First-principles data

* Ba₂CaBiO₆ [#148], neutral barium vacancy defect (Vac_Ba), 30-atom cell, from the pure elements: MACE-MPA-0 (machine-learned potential) formation enthalpy 9.00 eV
* TaMo4CN4 [P3m1]: WC D(E) averaged from about 0.4 eV below to about 0.4 eV above EF 0.394 states/eV per atom
* Ti₅WGe₂Si₂ [#65], (100) facet, 3.5 Å film: r2SCAN+SOC work function Φ 3.91 eV
* Hf3Zr4TiN8 [Cm], neutral N interstitial, 48-atom cell: DFT (r2SCAN) D(E) averaged from about 0.4 eV below to about 0.4 eV above EF 0.308 states/eV per atom
* La₂SnO, (001) slab, about 9 Å thick (on the ordered crystal's own axes), with Pr for the outermost La: DFT (r2SCAN) D(E) averaged from about 0.2 eV below to about 0.2 eV above EF 1.297 states/eV per atom, spin polarization near the Fermi level 80.66 %, maximum local spin moment 2.110 Bohr magnetons
* SnAu [#221], (110) facet, 7.4 Å film: DFT (r2SCAN) work function Φ 4.47 eV
* Sc₂In₁₀CN₁₁ [#1]: DFT (r2SCAN) maximum local spin moment 0.592 Bohr magnetons
* MgV₆P₄ [#187]: hybrid DFT (HSE06) D(E) averaged from about 0.4 eV below to about 0.4 eV above EF 0.550 states/eV per atom
* MgLaZn [#189], (101̄0) facet, 6.4 Å film: r2SCAN+SOC (remark: doubtful) D(E) averaged from about 0.2 eV below to about 0.2 eV above EF 0.997 states/eV per atom
* PrAlO3 [Pm-3m]: hybrid DFT (HSE06) net magnetic moment μ 0.40 μB/atom
* HfSn2SiO8 [I-4m2], neutral Si vacancy, 48-atom cell: hybrid DFT (HSE06) theoretical max. energy gap near EF 2.716 eV, theoretical ε(lowest unoccupied) − ε(highest occupied) 2.716 eV, total magnetization of the cell 4 Bohr magnetons, maximum local spin moment 0.763 Bohr magnetons
* HfAu₆In [#12], neutral gold vacancy defect (Vac_Au) (next to 8 Au, 1 Hf and 3 In), 32-atom cell, from the pure elements: PET-OMat-S (machine-learned potential) formation enthalpy 0.31 eV
* Ag₂Cu₃In [#8], (010) facet, 7.6 Å film: optB88-vdW (remark: doubtful) D(E) averaged from about 0.2 eV below to about 0.2 eV above EF 0.379 states/eV per atom
* In₂MnZr₂Se₆ [#12], (010) facet, 11.3 Å film: DFT (r2SCAN) ionization energy 5.26 eV
* AlHfNbO6 [P42nm]: MACE-MPA-0 (machine-learned potential) c44 105.0 GPa, Poisson's ratio νH in the Hill approximation 0.282, polycrystalline P-wave velocity 7.199 km/s, S-wave velocity of the polycrystalline material 3.968 km/s, Debye temperature from elastic constants 585.8 K
* Sr₂Sn₃O₈ [#12]: ωB97X theoretical max. energy gap near EF 8.940 eV, theoretical ε(lowest unoccupied) − ε(highest occupied) 8.940 eV
* ordered Sn₀.₅Ge₀.₅ [#2], neutral germanium vacancy defect (Vac_Ge) (site 3 of 3), 24-atom cell, Ge-rich: DFT (r2SCAN) formation enthalpy 1.87 eV
* Rb₂ZrBr₆ [#225], (111) facet, 18.4 Å film: HISS ionization energy 7.58 eV
* Nb2V2CN3 [P3m1], neutral C vacancy, 32-atom cell, from the pure elements: PET-OMat-S (machine-learned potential) formation enthalpy 0.62 eV
* Ni₃GaTe₂ [#194], free-standing 2D crystal, 1 layer: PBEsol+DMFT theoretical energy gap 0.00 eV
* Cs₂TeCl₄Br₂ [#139], neutral cesium vacancy defect (Vac_Cs), 36-atom cell: DD-PBE0 (remark: doubtful) total magnetization of the cell 1 Bohr magnetons
* Ge₉C [#8], neutral hydrogen interstitial (Hᵢ), 30-atom cell: DFT (PBEsol) D(E) averaged from about 0.4 eV below to about 0.4 eV above EF 0.140 states/eV per atom
* YPt₂Al₃ [#164], neutral yttrium antisite on the platinum site (Y_Pt), 54-atom cell, from the pure elements: r2SCAN+D3(BJ) (remark: doubtful: it includes the strain energy of another functional's geometry) formation enthalpy 3.23 eV
* ordered ZnSe₀.₇₅Te₀.₂₅ [#38], neutral selenium vacancy defect (Vac_Se) (site 2 of 2), 32-atom cell, from the pure elements: SevenNet-l3i5 (machine-learned potential) formation enthalpy 3.30 eV
* Ag₂SnBiTe₄ [#10], neutral silver antisite on the tin site (Ag_Sn), 32-atom cell: DFT (r2SCAN) average outward relaxation of the first-neighbor shell around the defect -0.015 Å, largest displacement magnitude among host-lattice atoms 0.191 Å
* full-Heusler VRu₂Ga, (110) facet, 6.3 Å film: DFT (PBEsol) specific surface energy 2.66 J/m²
* W6PCl17 [Imm2], neutral Cl vacancy (site 2 of 8), 24-atom cell: HSE06+D3(BJ) (remark: doubtful: a hybrid seldom loses a moment, so this one has probably kept a false state from its start) theoretical ε(lowest unoccupied) − ε(highest occupied) 0.000 eV, total magnetization of the cell 0.000 Bohr magnetons, maximum local spin moment 0.620 Bohr magnetons
* Ag3Cu2 [R-3m], neutral Ag vacancy (next to 9 Ag and 3 Cu), 35-atom cell: DFT (r2SCAN) D(E) averaged from about 0.4 eV below to about 0.4 eV above EF 0.272 states/eV per atom
* δ-Pd2Al3 [P-3m1], Nb substituting for Pd, 1 in 18: DFT (r2SCAN) unit-cell parameter a 4.230 Å, unit-cell parameter c 5.200 Å, mean dopant-site bond length (CN = 11) 2.755 Å, volume change per atom 1.332 %
* Au₄InSi [#2], neutral gold vacancy defect (Vac_Au) (site 3 of 4), 36-atom cell: DFT (PBEsol) (remark: doubtful: the result may have an error that comes from the set-up or the analysis) average outward relaxation of the first-neighbor shell around the defect -0.168 Å
* Cu₃AsS₄ [#31], iron-for-copper substitution (Fe_Cu) (site 1 of 2), 1 in 12: DFT (PBEsol) substitution energy E_sub 0.26 eV
* V₂ZnN [#194], (101̄0) facet, 9.9 Å film: DFT (r2SCAN) specific surface energy 2.61 J/m²